First-principles data

We ran HSE06 on r²SCAN geometries on β-Ga2O3 (C2/m) with Mo on 8.33% of the Ga sites (3.2×10²¹ cm⁻³) (periodic array of neutral dopants, site beside 6 O, at the undoped r2SCAN lattice, no spin-orbit coupling) (remark: not checked against measurements) and found that its calculated mean energy of the majority-spin Mo d level in the gap (above the valence band edge) is 2.62 eV, its calculated bottom of the majority-spin Mo d level in the gap (above the valence band edge) is 2.23 eV, its calculated top of the majority-spin Mo d level in the gap (above the valence band edge) is 2.83 eV, its filling of the majority-spin Mo d level in the gap is 100 % and its share on Mo of the majority-spin Mo d level in the gap is 79 %. When Ni (Fm-3m) (under uniaxial tension along [110], all other stress components relaxed) is calculated with DFT (PBEsol), the volume change (at 10% tensile strain) is 2.6 % and the volume change (at 12.5% tensile strain) is 2.5 %. We ran r2SCAN meta-GGA on the point defect O_C in B4C (Cm) (at the 2a Wyckoff position with 4 B nearest neighbours, average distance 1.56 Å) and found that its distance from the O atom to its nearest neighbour, B (charge +2) is 1.52 Å and its displacement of the O atom from the lattice site (charge +2) is 0.26 Å. We ran ωB97M-V/SMD//B3LYP-D4 with 12 explicit outer waters on [InF6]³⁻ in aqueous solution (octahedral coordination, spin singlet) and found that its total intrinsic atomic orbital charge on the outer waters is -0.66 e. When Si-terminated TiSi(210) (lattice constants b < c < a) with adsorbed SiH4 is calculated with optB88-vdW//rev-vdW-DF2 (remark: the same calculation in rev-vdW-DF2 missed its lab check on binding energies), the harmonic free energy of adsorption at 10 Pa (200 °C) is 0.15 eV, the harmonic free energy of adsorption at 10 Pa (300 °C) is 0.39 eV and the harmonic free energy of adsorption at 10 Pa (400 °C) is 0.63 eV. We ran r²SCAN on r²SCAN+rVV10 geometries on a C atom (in C5H13O2Si; bonded to 3 H and C) of the adsorbed product of the step O-H* + Si(nPr)(OMe)3 → O-Si(nPr)(OMe)2* + MeOH on α-cristobalite SiO2(101) with 4.9 single silanols per nm² (coverage 0.61 per nm²) (remark: the product may have lower forms) and found that its Bader charge of C (ground state) is 0.03 e, its Bader charge of C (with the core hole, counting its charge) is -1.08 e and its adsorbate's gain of Bader electrons with the core hole (which overstates the charge transfer) is 0.06. We ran LAK on r²SCAN geometries on an In atom (bonded to 6 O; 3.10 Å from the defect) at interstitial H (charge +1; as a hydroxyl; nearest metals Ga at 2.4 Å, Zn at 2.5 Å, In at 2.7 Å, Ga at 2.8 Å and In at 3.1 Å) in amorphous InGaZnO4 (remark: such values missed their lab check, which had only other elements; a learned potential made the glass) and found that its quadrupole coupling C_Q of ¹¹⁵In is -238 MHz. We ran r²SCAN-D4//ωB97X-D3(BJ) on gaseous WSCl3⁻ (triplet, anion of: trichlorosulfidotungsten) (remark: the singlet is spin-contaminated, so the true gap is probably about twice this) and found that its electronic energy of the singlet relative to the triplet is 0.24 eV. When B2 BeCu (r²SCAN geometry) is calculated with r2SCAN meta-GGA, the mean Fermi velocity is 12.3 ×10⁵ m/s. When aluminum and tantalum co-doped Hf0.5Zr0.5O2, monoclinic P21/c polymorph, 12.5% and 12.5% of cation sites respectively (stress-free, Hf12Zr12Al4Ta4O64 SQS supercell, one configuration) is calculated with HSE06 hybrid DFT, the mean static permittivity (at fixed strain) is 19.2, the lowest principal static permittivity (at fixed strain) is 16.4, the middle principal static permittivity (at fixed strain) is 19.7 and the highest principal static permittivity (at fixed strain) is 21.5. We ran binary-encounter-Bethe (BEB) theory on Hartree-Fock orbitals with an ωB97M-V threshold on gaseous GeMe3(OSiH3) (name: trimethyl(siloxy)germane) (remark: not checked against measurements) and found that its total electron-impact ionization cross section at 10 eV is 0.00222 Å², its total electron-impact ionization cross section at 12 eV is 0.325 Å², its total electron-impact ionization cross section at 15 eV is 1.61 Å², its total electron-impact ionization cross section at 20 eV is 5.54 Å², its total electron-impact ionization cross section at 30 eV is 11.4 Å² and its total electron-impact ionization cross section at 50 eV is 16.0 Å². We ran ωB97M-V//ωB97X-D3(BJ) on gaseous WHCl4⁻ (triplet, anion of: tetrachlorohydridotungsten) (remark: the singlet is spin-contaminated, so the true gap is probably about twice this) and found that its electronic energy of the singlet relative to the triplet is 0.35 eV.